Computed values

With rev-vdW-DF2, we obtain for the reaction Al(Me-amd)(CH3)2* → Al(CH3)2* + Me-amd* on Al/Co-terminated CoAl(110) (Me-amd: N,N'-dimethylacetamidinate) (remark: this method missed its lab check; a bond is so stretched that an adsorbate may be little more than its pieces; the barrier may be far too high, as the path may not begin at the reactant's lowest pose) a transition-state energy relative to the adsorbed reactant of 0.47 eV.
Calculations on Al(C2H5)I* → AlI* + C2H5* on Al-terminated θ-CuAl2(001) with rev-vdW-DF2 (remark: this method missed its lab check) yield a transition-state energy relative to the adsorbed reactant of 0.57 eV.
With RPBE//rev-vdW-DF2, we obtain for Ta(CH3O)3(NH2)(ads) → Ta(CH3O)3(ads) + NH2(ads) on ε-TaN(10-11) (N termination) a transition-state energy relative to the adsorbed reactant of 0.76 eV.
With rev-vdW-DF2, we obtain for Si2H6* → 2 SiH3* on Cl-precovered Mo(110) (8.9 Cl/nm²) (1.12 nm² cell) (remark: this method missed its lab check on clean surfaces' barriers; an adsorbed state may be short-lived; the layer rearranges into a higher form than its reference, and a lower one may exist; only an estimate, as no saddle converged) a transition-state energy relative to the adsorbed reactant of 1.32 eV.